Simulation summary

formula  symmetry  system  method  a-axis length [Å]  cell parameter along the b axis [Å]  c lattice constant [Å]  ⟨d⟩ from the doped site to its 6 NNs [Å]  relative change in volume per atom [%]
YAlGeO$_5$  Pbam  cadmium at the aluminum position (CdAl), 1 in 4  DFT (r2SCAN)  7.307  8.455  5.702  2.135  3.995